Task: estimate the HSE06 ΔSCF on r2SCAN+rVV10 geometries result for a C atom (bonded to H and 2 O, and to O of the surface) of intact adsorbed HCOOH on In2O3(111) (bixbyite, hydroxylated, bridging OH: 3.4 nm⁻²) (areal coverage of 0.56 per square nanometer) (remark: at best metastable, as a reacted form is lower).
Answer: core-level C 1s binding energy (from the vacuum level of the adsorbate-free surface, calibrated to one measured line) 293.00 eV

Task: estimate the rev-vdW-DF2 result for the band of the C-C stretch of CH3 bonded to C (mixed with the C-C stretch of CH2 bonded to C and Si; one mode per cell) at the reacting site after the step O-H* + O-Si(nPr)Cl2* → (O)2Si(nPr)Cl* + HCl (earlier: Si(nPr)Cl3 binds at O-H and loses Cl as HCl) on amorphous SiO2 with 4.1 OH per nm² (1.5 nm² cell) (remark: not checked against measurements; one small patch, and a learned potential made the glass; the product may have lower forms).
Answer: infrared intensity (per cell, field normal to the surface) 7.4 km/mol

Task: estimate the r2SCAN on r2SCAN+rVV10 geometries result for an O atom (bonded to C, and to Hf of the surface; O-C 1.27 Å, O-surface Hf 2.17 Å) of intact adsorbed W(CO)6 on bare monoclinic HfO2(-111) (coverage 0.76 per nm²).
Answer: Bader charge of O (ground state) -1.23 e, Bader charge of O (with the core hole, counting its charge) -0.74 e and adsorbate's gain of Bader electrons with the core hole (which overstates the charge transfer) 0.26

Q: What does r2SCAN with HSE06 band edges give for the Re_Al defect in luzonite Ga3AlAs4 in P-43m (ordered alloy, at the chemical-potential limit that minimizes the defect formation energy, μ_Re = 0 eV and μ_Al = -1.09 eV referenced to the elements) (remark: not checked against measurements)?
A: The formation energy with Fermi level at valence band top (charge +2) is 1.88 eV, the formation energy with Fermi level at valence band top (charge +1) is 1.95 eV, the formation energy with Fermi level at valence band top (charge 0) is 2.34 eV, the formation energy with Fermi level at valence band top (charge -1) is 3.97 eV and the formation energy with Fermi level in mid gap is 2.34 eV.

Q: What does r2SCAN+rVV10 give for a surface Si atom (bonded to 3 Si, and to Cu of the adsorbate; 0.1 Å below the adsorbate-free surface's top heavy atom) beside the adsorbed product of the step Si-H* + Cu(hfac)2 → Si-Cu(hfac)* + Hhfac on H-covered Si(100)-p(2×1) with all dimers doubly occupied (one H per dimer Si) (areal coverage of 0.85 per square nanometer) (remark: the product may have lower forms)?
A: The shortest bond length Si-Si is 2.32 Å, the longest bond length Si-Si is 2.43 Å and the bond length Si-Cu (to the adsorbate) is 2.25 Å.

Task: estimate the ωB97M-V/SMD//B3LYP-D4 result for the second intermediate in the aqueous cleavage of the Si-N bond of Si(NHSiH3)(OH)2-NHSiH3 (a cluster model of silicon nitride) by HO2⁻ (keeping its O-O bond) (3 further explicit waters, etchant at 1 mol/L, associative path; at this point: adduct).
Answer: Si-N Wiberg bond order (bond to the leaving group) 0.34, intrinsic atomic orbital charge on the central Si 1.79 e and intrinsic atomic orbital charge on the leaving N -0.94 e

Q: What does ωB97X-D3(BJ) give for the prereaction complex for gas-phase formation of RhCl5 from RhCl3 and Cl2 by oxidative addition (OA) (multiplicity: singlet)?
A: The total Hirshfeld charge on the first reactant's atoms is -0.20 e.

Q: What does PBE0-D3(BJ) on r2SCAN+rVV10 geometries give for one triplet O2 molecule in amorphous HfAl2O5 (remark: not checked against measurements; a learned potential made the glass; the search can miss sites where the gas takes an electron or reacts; in some cells the gas is partly an ion, which semilocal DFT favours, or some of the gas's spin passes to the glass)?
A: The solution energy at the lowest site (from the free gas, negative if bound, median over 5 cells) is 1.04 eV.